Simulation summary

formula  system  functional  remark  result
H atom loss from gaseous CHClBr₂ to form CClBr₂  -  ωB97M-V//ωB97X-D3(BJ)  not checked against measurements  bond dissociation energy at 0 K 3.97 eV
β-Si₃N₄  Au interstitial defect (Auᵢ), N↑ − N↓ equivalent to 0 μB at q = +1 and 1 μB at q = 0  DD-r2SCAN  -  transition level above valence band (+1/0) 3.87 eV; transition level below conduction band (+1/0) 3.08 eV
c-In₂O₃  P replacing O (P_O), N↑ − N↓ equivalent to 1 μB at q = +2 and 0 μB at q = +1  HISS  it has rearranged away from the named sites; one charge is never the lowest (negative U); such values missed their lab check  relaxation energy (charge +2, from the geometry of charge +1) 0.92 eV; Huang Rhys factor (charge +2, from the geometry of charge +1) 28; effective phonon energy (charge +2, along the +2/+1 configuration coordinate) 28 meV; relaxation energy (charge +1, from the geometry of charge +2) 0.98 eV; Huang Rhys factor (charge +1, from the geometry of charge +2) 28; effective phonon energy (charge +1, along the +2/+1 configuration coordinate) 30 meV
amorphous InGaZnO4  Zn atom (neighbours O at 1.94, 1.95, 1.95 and 2.22 Å; nearest metal In at 2.92 Å; 4.21 Å from the defect) at an O vacancy (charge +1; the missing O was bonded to 2 Ga and 2 Zn; nearest metals Ga at 1.6 Å, Zn at 1.9 Å, Zn at 2.4 Å, Ga at 2.4 Å and Zn at 3.5 Å)  LAK on r2SCAN geometries  not checked against measurements; a learned potential made the glass; the isotropic part lacks core polarization; this form is never the stable one in HSE06  isotropic ⁶⁷Zn hyperfine coupling 10.6 MHz; principal ⁶⁷Zn hyperfine value (smallest in size) 9.8 MHz; principal ⁶⁷Zn hyperfine value (middle in size) 10.0 MHz; principal ⁶⁷Zn hyperfine value (largest in size) 12.0 MHz